porous OSG (SiCOH) with CH3/Si = 2/3 (Si₂₇C₁₈O₄₅H₅₄ cell), reaction Si-O + HF → Si-F + H-O of one molecule with one Si-O bond, attack on Si bonded to 3 O and 1 C, cleaving one 1.62 Å bond to O that bridges 2 Si at 136°, site chosen for low TS energy
functional: rev-vdW-DF2 on r2SCAN+rVV10 geometries
remark: not checked against measurements; the glass is a bond-switching model
energy of the unreacted molecule adjacent to the bond vs. the isolated molecule and guest-free glass: -0.40 eV

cleavage of the Ge–Ge bond in the Ge cluster model GeH(GeH₃)(OH)-GeH₃ by aqueous OH⁻, adduct-free direct alternative to the lowest reaction path identified, at 1 M etchant with 3 more explicit waters
functional: ωB97M-V/C-PCM//B3LYP-D4
remark: this method missed its lab check; ωB97M-V's barriers for Ge and SiGe are far above those from measured etch rates
Δ‡G at 25 °C (greatest increase from the reactants or any preceding local minimum): 70.1 kJ mol⁻¹

amorphous indium zinc oxide with an atomic In:Zn ratio of 1:3, Zn atom (neighbours O at 1.94, 1.96 and 1.97 Å; H at 1.74 Å; nearest metal Zn at 3.03 Å; 1.74 Å from the defect) at an O vacancy holding one H (charge +1; as H on metal; the missing O was bonded to 1 In and 3 Zn; nearest metals Zn at 1.9 Å, In at 2.1 Å, Zn at 2.3 Å, Zn at 2.8 Å and Zn at 3.2 Å)
functional: r2SCAN meta-GGA
remark: not checked against measurements; a learned potential made the glass; without the cell's charged background, about 0.2 eV higher per unit of positive charge; with the core hole its sign may differ
initial-state Zn 1s core-level binding energy shift relative to the Zn average in the defect-free film: 0.80 eV
ΔEB(Zn 1s, initial state) with respect to the same site in the defect-free cell: 0.51 eV

a-In–Ga–Zn–O with cation ratio In:Ga:Zn = 5:1:3, O atom (of a hydroxyl; neighbours Zn at 2.03 Å (which has 4 O), In at 2.36 Å (6 O), In at 2.39 Å (6 O); H at 0.969 Å; 0.97 Å from the defect) at interstitial H (charge +1; as a hydroxyl; nearest metals Zn at 2.4 Å, In at 2.7 Å, Ga at 2.8 Å, In at 2.8 Å and Zn at 3.0 Å), smeared by 1 eV, energy axis anchored to the peak position measured for ZnO
functional: r2SCAN with half a core hole
remark: not checked against measurements; a learned potential made the glass
absolute height of the 1st of 2 peaks in the oxygen K-edge absorption spectrum: 1.12 Mb
O K-edge XAS peak cross-section (peak 2 of 2): 1.13 Mb

gas-phase DEA reaction TaHF₄ + e⁻ → TaF₄ + H⁻
functional: B2GP-PLYP-D3(BJ)//ωB97X-D3(BJ)
remark: not checked against measurements
reaction threshold energy from thermochemistry at 0 K: 2.36 eV

a-InGaZnO₄ at a low density of 5.53 g/cm³, Ga atom (with a share of the trapped electrons; neighbours O at 1.81, 1.91 and 1.96 Å; nearest metal In at 2.60 Å; 1.54 Å from the defect) at an O vacancy (charge 0; the missing O was bonded to 1 In and 2 Ga; nearest metals Ga at 1.5 Å, In at 1.7 Å, Ga at 2.5 Å, Zn at 3.3 Å and In at 3.4 Å)
functional: HSE06 ΔSCF on r2SCAN geometries
remark: not checked against measurements; a learned potential made the glass
Ga 2p BE shift vs. mean Ga BE of the defect-free film: -0.94 eV

regular Si-O bond near the interface of SiO2 on the polar faces of GaN, 1.3 Å into the amorphous SiO2 from interface 1, the Ga face, (0001), of GaN against SiO2, total charge 0, reaction: Si-O + H2O → Si-OH + H-O
functional: RPBE
remark: one path at one site in one model; an end point may not be fully relaxed; the products have a lower arrangement; not checked against measurements
final-state energy relative to the isolated neutral site and gas-phase H₂O: -0.49 eV

gas-phase fragmentation [AsH₂(SH)]⁺ → [AsH₂]⁺ + SH
functional: ωB97M-V//ωB97X-D3(BJ)
remark: not checked against measurements
dissociation energy D_0: 2.72 eV

SiH3 adsorbed on Ir(111) precovered with 3.1 acac per nm², 1.61 nm² cell, acac: acetylacetonate
functional: optB88-vdW//rev-vdW-DF2
remark: the same calculation in rev-vdW-DF2 missed its lab check on clean surfaces; a bond is so stretched that an adsorbate may be little more than its pieces; the layer rearranges into a higher form than its reference, and a lower one may exist; the layer has a lower arrangement that the search missed; the search may have missed a lower arrangement of the layer
formation energy w.r.t. SiH₄(g) + H₂(g): -1.30 eV

a-In–Ga–Zn–O with cation ratio In:Ga:Zn = 3:1:1, O atom (bonded to 2 In and 2 Zn; 3.89 Å from the defect) at an O vacancy (charge +2; the missing O was bonded to 3 In; nearest metals In at 2.1 Å, In at 2.2 Å, In at 2.3 Å, In at 3.2 Å and In at 3.3 Å)
functional: r2SCAN meta-GGA
remark: not checked against measurements; a learned potential made the glass; without the cell's charged background, about 0.2 eV higher per unit of positive charge; with the core hole its sign may differ
initial-state O 1s core-level binding energy shift relative to the O average in the defect-free film: 0.21 eV
ΔEB(O 1s, initial state) with respect to the same site in the defect-free cell: 0.07 eV

NbCl₅(ads) on clean Rh(111), molecular adsorption, coverage 1.01 nm⁻²
functional: vdW-DF2
remark: the same calculation in r2SCAN+rVV10 missed its lab check; at best metastable, as a reacted form is lower in r2SCAN+rVV10
electronic adsorption energy ΔE_ads, exothermic negative: -1.99 eV

Pca2_1 HfO₂ (111) slab in vacuum (5 cation layers), c as polar axis, positive polar surface decorated with Cl⁻ and negative one with H⁺, areal density 1 per 45 Å² each
functional: r2SCAN+rVV10
remark: not checked against measurements
average bond length of OH coordinated to 2 cations on the negatively polarized surface: 2.19 Å
mean Bader charge on OH bonded to 2 cations at the negative polar face: -0.70 e

clean Mo(110) compared with amorphous SiO₂ with an OH density of 4.1 nm⁻², initial uptake of MoCl5 after the inhibitor acetone (100 Pa; a layer with a one-molecule gap in each cell wherever it stays), 10 Pa precursor partial pressure
functional: transition-state theory on rev-vdW-DF2//r2SCAN+rVV10 (no better than guessing on published processes)
remark: this method missed its lab check on sticking probabilities; first steps on ideal surfaces, not a film's selectivity; one patch of a glass that a learned potential made; the slab has a lower form; this approach missed its lab check on selectivity; uptake on Mo(110) is rough; uptake on SiO2 may be too low
log10 of the uptake selectivity for Mo(110) over SiO₂ (ratio of rates) at 250 °C: 2.0
log10 of the uptake selectivity for Mo(110) over SiO₂ (ratio of rates) at 400 °C: 2.5
log10 of the uptake selectivity for Mo(110) over SiO₂ (ratio of rates) at 550 °C: 2.8

superlattice of alternating rutile TiO₂ and GeO₂ layers in the (100) orientation, bilayer period of 7 + 1 cation planes, zero-stress P2/m phase, directions indexed as in ideal rutile
functional: r2SCAN+rVV10
remark: not checked against measurements
unit cell parameter a: 4.569 Å
lattice constant b: 4.562 Å
c-axis lattice constant: 2.939 Å
volume per f.u.: 30.63 Å^3
largest departure of a unit-cell angle from 90°: 0.1 degrees

rock salt Al0.67Sc0.33N with Gd on 8.33% of the cation sites, stress-free, one quasi-random Al28Sc16Gd4N48 cell
functional: HSE06 on r2SCAN+rVV10 geometries
remark: not checked against measurements; 4f levels left out
highest occupied level relative to that of the wurtzite phase, aligned at the anions: 1.02 eV
E_CBM − E_CBM(wurtzite), aligned at the anions: -1.19 eV

beta-Si₃N₄ (P6₃/m), Ti-vacancy pair (Ti(Si)–V(N)), charge 0, spin 1/2, on the N site with 3 Si at a mean 1.73 Å, about Cs symmetry, nucleus: Ti with 4 N at 1.91 to 2.75 Å, part of the defect and with the most spin
functional: HSE06 hybrid DFT
remark: transition-metal guests' couplings missed their lab check; much of the isotropic part may be the PAW potential's error; the orbital term is left out, and may be large
isotropic hyperfine parameter a for ⁴⁷Ti: 19.4 MHz